First-principles data

[PBEsol] Ge3 O8 Pb2 (C2/m) (remark: doubtful): harmonic mean of the directional hole effective masses = 0.756 m₀
[r²SCAN] Mg3 O6 Sn2 Zn1 (P4mm), at 6 GPa: harmonic mean of the directional hole effective masses = 1.648 m₀
[GLLB-SC] C₅H₄Br₂OS₂ (C2/c), at 4 GPa: harmonic mean of the directional hole effective masses = 0.799 m₀
[PBEsol] Ba1 P10 Si7 (P1), +0.8% biaxial strain in the (001) plane: harmonic mean of the directional hole effective masses = 0.916 m₀, strain-induced change in total energy = 1.020 meV/atom, mean in-plane stress (negative in compression) = 1.065 GPa
[LDA] Au1 O2 Y1 (R3̄m) (remark: doubtful): harmonic mean of the directional hole effective masses = 0.529 m₀
[rev-vdW-DF2] Bi2 Cl8 Hg3 S2 (C2/m), +1.6% biaxial strain in the (100) plane (remark: doubtful): harmonic mean of the directional hole effective masses = 1.665 m₀
[PBEsol] Ba1 Ge1 Na2 S1 Se3 (Cmm2): harmonic mean of the directional hole effective masses = 1.096 m₀, ΔE vs. Cm order = 0.970 meV/atom
[PBEsol] TeSe3O (P1), +3% uniaxial strain along [010] (remark: doubtful): harmonic mean of the directional hole effective masses = 0.745 m₀
[r²SCAN] Hf2 O8 Ti1 Zr1 (P4̄2m) (remark: doubtful): harmonic mean of the directional hole effective masses = 2.456 m₀
[LMBJ] Cd1 Cl4 K2 (C2/m) (remark: doubtful): harmonic mean of the directional hole effective masses = 1.808 m₀
[PBEsol] vacancy-ordered double perovskite cesium hexachloroplatinate(IV), -0.8% uniaxial strain along [110] (remark: doubtful): harmonic mean of the directional hole effective masses = 3.247 m₀
[r2SCAN+rVV10] F2 Mn1 S6 (C2/m) (remark: doubtful): harmonic mean of the directional hole effective masses = 1.818 m₀